According to r2SCAN, Tc2RuC (space group P-3m1) has an enthalpy of formation of -0.04 eV per atom.

At the optB86b-vdW level, PdPtHfS6 (space group P3m1) shows an enthalpy of formation of -0.76 eV per atom.

At the r2SCAN level, Tb2CdTl3 (space group P3m1) shows an enthalpy of formation of -0.35 eV per atom.

At the r2SCAN level, Zr5HgBi3 (space group P6_3/mcm) shows an enthalpy of formation of -0.47 eV per atom.

At the r²SCAN+rVV10 level, Bi3O2S2Cl (space group I4mm) shows an enthalpy of formation of -1.06 eV per atom.

According to r²SCAN+rVV10, CaAlGe (space group P-6m2) has an enthalpy of formation of -0.53 eV per atom.

According to r2SCAN, Lu2ZrH2O4 (space group I4/mmm) has an enthalpy of formation of -2.81 eV per atom.

At the PBEsol level, Ba2RhO4 (space group I4/mmm) shows an enthalpy of formation of -2.02 eV per atom.

According to r²SCAN+rVV10, Ca2InS3 (space group I4/mmm) has an enthalpy of formation of -1.82 eV per atom.

According to r2SCAN, Ca3Rh(CN)3 (space group P6_3/m) has an enthalpy of formation of -0.72 eV per atom.

According to r2SCAN, NbTcRhGa (space group F-43m) has an enthalpy of formation of -0.55 eV per atom.

At the rev-vdW-DF2 level, K2MgH4 (space group I4/mmm) shows an enthalpy of formation of -0.33 eV per atom.

According to r²SCAN+rVV10, ordered Hg0.5Cd0.5 (space group P4/mmm) has an enthalpy of formation of 0.00 eV per atom. Measurements on HgCd (phase not stated) find a formation enthalpy of -1.96 kcal/mol.

According to r2SCAN, Hf6TlBi (space group Fm-3m) has an enthalpy of formation of -0.03 eV per atom.

According to r2SCAN, Sc5Ge3 (space group P6_3/mcm) has an enthalpy of formation of -0.92 eV per atom.

According to r²SCAN+rVV10, LiTiCoSn (space group F-43m) has an enthalpy of formation of -0.40 eV per atom.

At the r²SCAN+rVV10 level, BaSrTh2N4 (space group P-6m2) shows an enthalpy of formation of -1.53 eV per atom.

At the optB86b-vdW level, Hf2Zr2B2Cl3 (space group R3m) shows an enthalpy of formation of -1.32 eV per atom.

At the r²SCAN+D4 level, GaOF (space group P4_12_12) shows an enthalpy of formation of -2.47 eV per atom.

At the r2SCAN level, Zn4GaPS4 (space group I-4) shows an enthalpy of formation of -0.80 eV per atom.

According to r2SCAN, LiRhF4 (space group P2_1/c) has an enthalpy of formation of -2.27 eV per atom.

At the r2SCAN level, Li2WO4 (lithium tungsten oxide) (space group P2/c) shows an enthalpy of formation of -2.40 eV per atom. In experiments on Li2WO4 (hexagonal, R-3), the formation enthalpy is -1603.7 kJ/mol (298 K).

According to PBEsol, SrHg2Sn2 (space group I4/mmm) has an enthalpy of formation of -0.38 eV per atom.

According to PBE, 211 MAX phase Ti2AlC has an enthalpy of formation of -0.71 eV per atom.

According to r2SCAN, Li5OBr3 (space group Immm) has an enthalpy of formation of -1.80 eV per atom.

At the r2SCAN level, NaInS2 (space group I-42d) shows an enthalpy of formation of -1.07 eV per atom.

At the r²SCAN+rVV10 level, NaCl-type thorium monophosphide shows an enthalpy of formation of -1.74 eV per atom. When it is measured, the formation enthalpy is -361.3 kJ/mol (298 K, relative to white phosphorus).

At the r2SCAN level, MgHgPO4 (space group P-1) shows an enthalpy of formation of -2.24 eV per atom.

At the r2SCAN level, V5Ni3P4 (space group Pm) shows an enthalpy of formation of -0.81 eV per atom.

At the r2SCAN level, NaTl4 (space group I4/mmm) shows an enthalpy of formation of 0.02 eV per atom.

According to r²SCAN+rVV10, KGeBrF2 (space group P2_1) has an enthalpy of formation of -2.12 eV per atom.

At the r2SCAN level, Rb3Pd2CuTe2 (space group C2/m) shows an enthalpy of formation of -0.64 eV per atom.